Simulation summary

At the HSE06 (partly with r²SCAN force constants) + T-matrix and Boltzmann transport level, P on C's site in 3C-SiC [F-43m] (charge +1, no free-carrier scattering, 1e20 defects/cm³) (remark: the same calculation in r2SCAN missed its lab check on dopants that give free carriers; the defect's scattering is probably a little low) shows a mode-averaged phonon-defect scattering rate at ν = 2 THz of 0.061 ns⁻¹, a mode-averaged phonon-defect scattering rate at ν = 3 THz of 0.37 ns⁻¹, a mode-averaged phonon-defect scattering rate at ν = 4 THz of 1.5 ns⁻¹, a mode-averaged phonon-defect scattering rate at ν = 6 THz of 23 ns⁻¹, a mode-averaged phonon-defect scattering rate at ν = 8 THz of 140 ns⁻¹ and a mode-averaged phonon-defect scattering rate at ν = 12 THz of 62 ns⁻¹.
At the HSE06 (partly with r²SCAN force constants) + T-matrix and Boltzmann transport level, P on N's site in wurtzite AlN [P63mc] (neutral, 1e20 defects/cm³) (remark: the same calculation in r2SCAN missed its lab check) shows a mode-averaged phonon-defect scattering rate at ν = 2 THz of 0.32 ns⁻¹, a mode-averaged phonon-defect scattering rate at ν = 3 THz of 2.4 ns⁻¹, a mode-averaged phonon-defect scattering rate at ν = 4 THz of 15 ns⁻¹, a mode-averaged phonon-defect scattering rate at ν = 6 THz of 190 ns⁻¹, a mode-averaged phonon-defect scattering rate at ν = 8 THz of 98 ns⁻¹ and a mode-averaged phonon-defect scattering rate at ν = 12 THz of 78 ns⁻¹.
According to r²SCAN + T-matrix and Boltzmann transport, a lanthanum dopant on a gallium site in ZnInGaO<sub>4</sub> [#160] (ordered model, neutral, 1e20 defects/cm³) (remark: this method missed its lab check; the real, disordered material conducts heat much less well) has a mode-averaged phonon-defect scattering rate at ν = 0.5 THz of 0.024 ns⁻¹, a mode-averaged phonon-defect scattering rate at ν = 1 THz of 0.58 ns⁻¹, a mode-averaged phonon-defect scattering rate at ν = 1.5 THz of 8.4 ns⁻¹, a mode-averaged phonon-defect scattering rate at ν = 2 THz of 200 ns⁻¹, a mode-averaged phonon-defect scattering rate at ν = 3 THz of 60 ns⁻¹ and a mode-averaged phonon-defect scattering rate at ν = 4 THz of 43 ns⁻¹.
According to PBEsol (partly with r²SCAN force constants) + T-matrix and Boltzmann transport, a germanium dopant on an indium site in zinc-blende InP [#216] (charge +1, no free-carrier scattering, 1e20 defects/cm³) (remark: the same calculation in r2SCAN missed its lab check on dopants that give free carriers; the defect's scattering is probably a little low) has a mode-averaged phonon-defect scattering rate at ν = 0.5 THz of 0.020 ns⁻¹, a mode-averaged phonon-defect scattering rate at ν = 1 THz of 0.54 ns⁻¹, a mode-averaged phonon-defect scattering rate at ν = 1.5 THz of 7.7 ns⁻¹, a mode-averaged phonon-defect scattering rate at ν = 2 THz of 38 ns⁻¹ and a mode-averaged phonon-defect scattering rate at ν = 3 THz of 38 ns⁻¹.
According to HSE06 (partly with r²SCAN force constants) + T-matrix and Boltzmann transport, a tin dopant on an aluminum site in α-Al<sub>2</sub>O<sub>3</sub> [#167] (charge -1, no free-carrier scattering, 1e20 defects/cm³) (remark: the same calculation in r2SCAN missed its lab check on dopants that give free carriers; the defect's scattering is probably a little low) has a mode-averaged phonon-defect scattering rate at ν = 2 THz of 2.7 ns⁻¹, a mode-averaged phonon-defect scattering rate at ν = 3 THz of 53 ns⁻¹, a mode-averaged phonon-defect scattering rate at ν = 4 THz of 380 ns⁻¹, a mode-averaged phonon-defect scattering rate at ν = 6 THz of 120 ns⁻¹, a mode-averaged phonon-defect scattering rate at ν = 8 THz of 170 ns⁻¹ and a mode-averaged phonon-defect scattering rate at ν = 12 THz of 240 ns⁻¹.
According to r²SCAN + T-matrix and Boltzmann transport, S on Ge's site in diamond-cubic Ge [Fd-3m] (charge +1, 1 unpaired electron, no free-carrier scattering, 1e20 defects/cm³) (remark: this method missed its lab check on dopants that give free carriers; leaves out scattering by the defect's spin or reorientation; sensitive to a small gap between the defect's levels) has a mode-averaged phonon-defect scattering rate at ν = 0.5 THz of 0.23 ns⁻¹, a mode-averaged phonon-defect scattering rate at ν = 1 THz of 5.1 ns⁻¹, a mode-averaged phonon-defect scattering rate at ν = 1.5 THz of 51 ns⁻¹, a mode-averaged phonon-defect scattering rate at ν = 2 THz of 83 ns⁻¹, a mode-averaged phonon-defect scattering rate at ν = 3 THz of 40 ns⁻¹ and a mode-averaged phonon-defect scattering rate at ν = 4 THz of 28 ns⁻¹.
According to HSE06 (partly with r²SCAN force constants) + T-matrix and Boltzmann transport, Zn on Ga's site in beta-Ga2O3 [C2/m] (tetrahedral Ga site, charge -1, no free-carrier scattering, 1e20 defects/cm³) (remark: the same calculation in r2SCAN missed its lab check on dopants that give free carriers; the defect's scattering is probably a little low) has a mode-averaged phonon-defect scattering rate at ν = 1.5 THz of 0.37 ns⁻¹, a mode-averaged phonon-defect scattering rate at ν = 2 THz of 1.6 ns⁻¹, a mode-averaged phonon-defect scattering rate at ν = 3 THz of 8.9 ns⁻¹, a mode-averaged phonon-defect scattering rate at ν = 4 THz of 27 ns⁻¹ and a mode-averaged phonon-defect scattering rate at ν = 6 THz of 45 ns⁻¹.
At the PBEsol (partly with r²SCAN force constants) + T-matrix and Boltzmann transport level, a carbon dopant on a gallium site in zinc-blende GaAs [#216] (charge +1, no free-carrier scattering, 1e20 defects/cm³) (remark: the same calculation in r2SCAN missed its lab check on dopants that give free carriers; the defect's scattering is probably a little low) shows a mode-averaged phonon-defect scattering rate at ν = 0.5 THz of 0.017 ns⁻¹, a mode-averaged phonon-defect scattering rate at ν = 1 THz of 0.40 ns⁻¹, a mode-averaged phonon-defect scattering rate at ν = 1.5 THz of 4.7 ns⁻¹, a mode-averaged phonon-defect scattering rate at ν = 2 THz of 29 ns⁻¹, a mode-averaged phonon-defect scattering rate at ν = 3 THz of 69 ns⁻¹ and a mode-averaged phonon-defect scattering rate at ν = 4 THz of 19 ns⁻¹.